Crystal & Case & Functional & Remark & Thermochemical threshold energy at 0 K [eV] \\
\hline
the gas-phase dissociative ionization e⁻ + AlMeCl → AlCl⁺ + CH3 + 2 e⁻ & - & CCSD(T)//ωB97X-D3(BJ) & not checked against measurements & 10.66 \\
electron-impact cracking of TeO2(OH) gas to TeO2⁺ + OH + 2e⁻ & - & PBE0-D3(BJ)//ωB97X-D3(BJ) & not checked against measurements & 12.32 \\
gas-phase dissociative ionization e⁻ + SbCl2(OMe) → SbCl(OMe)⁺ + Cl + 2 e⁻ & - & ωB97M-V//ωB97X-D3(BJ) & not checked against measurements & 11.17 \\
gas-phase electron-impact dissociative ionization CF3CH2CH3 + e⁻ → F⁺ + CH3CH2CF2 + 2e⁻ & parent molecule: 1,1,1-trifluoropropane & r²SCAN-D4//ωB97X-D3(BJ) & - & 22.82 \\
gas-phase dissociative ionization e⁻ + GaH2Ph → GaHPh + H⁺ + 2 e⁻ & - & B2GP-PLYP-D3(BJ)//ωB97X-D3(BJ) & not checked against measurements & 16.97 \\
gas-phase dissociative electron attachment e⁻ + NiCl2(cod) → NiCl(cod) + Cl⁻ & cod: 1,5-cyclooctadiene & PBE0-D3(BJ)//ωB97X-D3(BJ) & not checked against measurements & -0.83 \\
dissociative attachment of a free electron to CFCl2I (gas phase, products CFClI⁻ and Cl) & - & ωB97M-V//ωB97X-D3(BJ) & not checked against measurements & 0.89 \\
the gas-phase dissociative ionization e⁻ + ZnCl(NEtMe) → ZnCl + NEtMe⁺ (rearranged) + 2 e⁻ & - & ωB97M-V//ωB97X-D3(BJ) & not checked against measurements & 8.07 \\
gas-phase dissociative ionization e⁻ + SnMeCl → SnMe + Cl⁺ + 2 e⁻ & - & CCSD(T)//ωB97X-D3(BJ) & not checked against measurements & 16.86 \\
gas-phase ion-pair formation e⁻ + TiCl(OMe)2 → Ti(OMe)2⁺ + Cl⁻ + e⁻ & - & PBE0-D3(BJ)//ωB97X-D3(BJ) & not checked against measurements & 7.73 \\
gas-phase dissociative electron attachment e⁻ + GeH3(vinyl) → GeH2(vinyl)⁻ + H & - & r²SCAN-D4//ωB97X-D3(BJ) & not checked against measurements & 1.84 \\
gas-phase electron-impact dissociative ionization e + CH2I → CHI⁺ + H + 2e & - & CCSD(T)//ωB97X-D3(BJ) & not checked against measurements & 12.91 \\